- hexagonal Lu₃Ru₃GeAs₂ [P-62m]: DFT-r2SCAN phonon-limited electrical resistivity at 300 K in the lowest-resistivity direction 5.02 micro-ohm cm, electrical resistivity anisotropy ratio (max/min) 39.61, r2SCAN electron-phonon resistivity at 77 K in the Ziman approximation 2.56 micro-ohm cm, temperature coefficient of the phonon-limited resistivity at 300 K in r2SCAN 0.355 % per K, r2SCAN Drude scattering time τ at 300 K 25.8 fs, unscreened plasma frequency ωp from the r²SCAN functional 3.64 eV
- tetragonal SrBe₂N₂ [I4/mcm]: DFT-r2SCAN ΔEf -1.22 eV/atom
- cubic Ca₄NiCd [F-43m]: DFT-r2SCAN ΔEf -0.12 eV/atom
- rhombohedral lithium tetrasilicate [R3]: DFT-r2SCAN ΔEf -2.87 eV/atom